[rev-vdW-DF2//r2SCAN+rVV10] 2×1 reconstruction of the clean Ge(001) surface, reaction NH3(g) → NH2* + H* (dissociative adsorption) at the two atoms of one dimer (bare Ge and bare Ge), lateral cell area of 2.56 nm² (remark: r2SCAN+rVV10 missed its lab check on barriers): Ea (relative to the adsorbed state) = 1.34 eV, ETS relative to separated reactants = 0.36 eV, reverse barrier = 1.00 eV
[rev-vdW-DF2//r2SCAN+rVV10] a-SiO2 (4.1 OH/nm²), reaction [C2H3O2]* + Ru(acac)3 → acac* + [C2H3O2]Ru(acac)2 (Ru(acac)3 = tris(acetylacetonato)ruthenium) at a full inhibitor layer of acetic acid (bound by AcOH + OH* → C2H3O2* + H2O; 3.4 per nm²), less one molecule per cell,, slab cell with a surface area of 1.45 nm² (remark: not checked against measurements; crowded by its periodic images; one patch of a glass that a learned potential made; the slab has a lower form): activation energy Ea referenced to the adsorbed state = 2.23 eV
[rev-vdW-DF2//r2SCAN+rVV10] OH-terminated 4H-SiC(0001) (one OH per surface Si atom), etch step (*C)3Si(OH) + HCl(g) → (*C)3SiCl + H2O(g) (HCl replacing OH), 0.98 nm² slab model (remark: r2SCAN+rVV10 missed its lab check on barriers; on the hexagonally stacked one of this polytype's two terraces; the saddle may be that of another motion): forward barrier from the adsorbed state = 2.49 eV, TS energy relative to isolated reactants = 2.19 eV, backward barrier from the surface-bound products = 2.27 eV
[RPBE//r2SCAN+rVV10] Si(100)-(2×1), with one F on each dimer atom, etch step F2(g) → F (on a further Si) + F (on its neighbour Ge and a further Si), with the surface's Ge-Si parted (the first reaction of F2 near the Si-Ge back bond of (*Ge)(*Si)SiF2; once the site has reacted with 1 F2; Ge in place of one of the site's Si neighbours), 1.18 nm² cell (remark: r2SCAN+rVV10 missed its lab check on barriers; another bond may react more easily; the saddle may be that of another motion): activation energy Ea, referenced to the adsorbed state = 0.06 eV, transition state energy with respect to the separated reactants = 0.24 eV, reverse barrier = 5.01 eV, overall activation barrier (maximum energy increase from any state to a subsequent one) = 0.24 eV
[rev-vdW-DF2//r2SCAN+rVV10] hydroxylated monoclinic ZrO2(-111), with 2.3 terminal OH, 2.3 bridging OH and 2.3 H2O per nm², reaction O-H* + Hf(NEtMe)4 → O-Hf(NEtMe)3* + HNEtMe (first ligand exchange), lateral cell area of 1.33 nm² (remark: r2SCAN+rVV10 missed its lab check on barriers; a higher saddle may lie on the way; the saddle covers only a later part of the step): activation energy from the start of the reaction path = 0.16 eV, ETS relative to separated reactants = -1.24 eV, backward barrier from the adsorbed products = 0.59 eV, overall energy barrier including desorption (largest rise from any state to a later one) = 0.39 eV
[rev-vdW-DF2//r2SCAN+rVV10] clean W(110), reaction IiPr → C9H15N2* + H* (by C-H scission; IiPr = 1,3-diisopropylimidazol-2-ylidene), slab cell with a surface area of 1.13 nm² (remark: r2SCAN+rVV10 missed its lab check on barriers): activation energy Ea referenced to the adsorbed state = 0.51 eV, ETS relative to the separated reactants = -3.03 eV
[ωB97M-V//r2SCAN+rVV10] H/In0.25Ga0.75N(0001), with the reaction site excluded from the H coverage, reaction NH3(g) + CH3* → NH2* + CH4(g) (exchange with a surface group; the molecule's H atom bonds to the surface group's C atom, and the rest of the molecule stays on the surface) at a surface Ga atom, 0.75 ML H coverage, H on an adjacent Ga, 1.11 nm² surface cell (remark: not checked against measurements; one random arrangement of the alloy): Ea (relative to the adsorbed state) = 1.66 eV, ETS relative to separated reactants = -0.14 eV, backward barrier from the adsorbed products = 0.58 eV
[RPBE//r2SCAN+rVV10] β-Si3N4(0001) with 6.0 NH2 and 6.0 NH per nm², etch step (*N)2(*NH)Zr(NH2) + HCl(g) → (*N)2(*NH)ZrCl + NH3(g) (HCl replacing NH2; Zr in place of the reacting Si atom; the site also has a dative bond to *NH), 1.50 nm² cell (remark: r2SCAN+rVV10 missed its lab check on barriers; a barrierless path may exist; a higher saddle may lie on the way; the saddle covers only a later part of the step; the saddle may be that of another motion): activation energy relative to the start of the reaction path = 0.21 eV, TS energy relative to isolated reactants = -1.15 eV, overall energy barrier (largest increase from any state to a subsequent one, including desorption) = 0.21 eV